Crystal, Space group, Theory, "Energy of mixing ΔE_mix (reference states: PbAs2O6 and PbSb2O6, both in space group P-31m) [meV atom⁻¹]"
PbSbAsO6, P312, PBEsol, 12.63